Hf3TiS3Se5 in Pm, sheet, 2 layers by r²SCAN+rVV10 -> ionization potential 5.92 eV
Ge1 S1 Se3 Sn1 in P2_1/m, nanosheet, 2 layers by HSE12s -> ionization potential 6.40 eV
Ga2 I3(1 0 0) in P2_1/c, 12.8 Å film by r2SCAN meta-GGA -> ionization potential 5.81 eV
lead monoselenide (PbSe) in P6_3/mmc, (10-10) facet, 10.9 Å film by DFT (PBEsol) -> ionization potential 4.50 eV
Mg1 P1 Se3 in R-3, nanosheet, 3 layers by rVV10 -> ionization potential 6.05 eV
magnesium carbodiimide (MgCN2) in I-42d, (1 1 0) facet, 15.8 Å film by MS1 (remark: doubtful: the cells may differ in a second way, such as a distortion that only some of them made, so their differences needn't come from the stated change) -> ionization potential 6.43 eV
Hg1 Te3 Zn2(11-20) in P3m1, 6.6 Å film by r2SCAN meta-GGA -> ionization potential 5.36 eV
Ba1 Hf1 Se3(0 0 1) in Cmcm, 10.4 Å film by HSE06 hybrid DFT -> ionization potential 5.19 eV
TiMo2S3Se3 in Cm, sheet, 1 layer by rVV10 (remark: doubtful) -> ionization potential 5.94 eV
Ag2 Ge1 S4 Sr1(0 1 0) in Pmn2_1, 13.0 Å film by r2SCAN meta-GGA -> ionization potential 5.83 eV
N2 Sc1 Y1(1 1 0) in I4_1/amd, 6.6 Å film by AM05 -> ionization potential 2.76 eV
Br2 O1 Y2 in C2/m, nanosheet, 1 layer by DFT-LDA -> ionization potential 4.46 eV
MgZn4S4Te in R3m, (11-20) surface, 3.9 Å film by DFT (PBEsol) -> ionization potential 5.98 eV
Cd1 Cl1 O2 Sb1(0 1 0) in P2_1/m, 10.0 Å film by r2SCAN meta-GGA -> ionization potential 6.09 eV
Hf2SSe3, sheet by DFT-LDA -> ionization potential 5.92 eV
Cl2 I1 K3(11-20) in P-3m1, 6.9 Å film by HSE06 hybrid DFT -> ionization potential 5.83 eV
BiF3 in Pnma, (100) surface, 6.5 Å film by vdW-DF3-opt1 -> ionization potential 8.03 eV
Cl1 K1 O1 Rb2(1 0 0) in Cmcm, 4.1 Å film by HSE03 -> ionization potential 2.40 eV
Cs1 F3 Na2(0 1 0) in Immm, 9.1 Å film by WC -> ionization potential 6.10 eV
Mg3Zn3S5Se in Cm, (010) surface, 5.9 Å film by HSE12 -> ionization potential 6.78 eV
MgYAlGe2 in P3m1, (11-20) surface, 4.2 Å film by r2SCAN meta-GGA -> ionization potential 4.26 eV
copper metagermanate (CuGeO3), nanosheet by r2SCAN meta-GGA -> ionization potential 6.90 eV
TlSe-type InGaSe2(1 0 0), 4.0 Å film by HSE06 hybrid DFT -> ionization potential 5.72 eV
Fr2RbNbTe4 in I-42m, (100) surface, 18.4 Å film by vdW-DF-cx (remark: doubtful: the cells may differ in a second way, such as a distortion that only some of them made, so their differences needn't come from the stated change) -> ionization potential 4.81 eV
H6 Pt1 Sr2(1 1 0) in Cmce, 7.7 Å film by DFT (PBEsol) -> ionization potential 3.82 eV
Gd1 Na1 Se2(11-20) in R-3m, 6.2 Å film by r2SCAN meta-GGA -> ionization potential 4.51 eV
Ag2 Se3 Si1(1 0 0) in Cmc2_1, 18.0 Å film by DFT (PBEsol) -> ionization potential 5.29 eV
molybdenum(VI) nitride trichloride (MoNCl3) in P-1, nanosheet, 2 layers by rVV10 -> ionization potential 7.73 eV
Cs2RbMnO4 in Imm2, (100) surface, 9.4 Å film by r2SCAN meta-GGA -> ionization potential 3.17 eV
Se3 Te1 Zr2 in Cm, nanosheet, 1 layer by r²SCAN+D3(BJ) -> ionization potential 5.33 eV
Mg2Cd3SeTe4 in R3m, (11-20) surface, 6.8 Å film by HSE06 hybrid DFT -> ionization potential 5.98 eV
Ca1 I6 Sr2, sulfur dopant on an iodine site (next to 2 Ca and 1 Sr) in a sheet, 1 in 18 by DFT (PBEsol) -> ionization potential 6.24 eV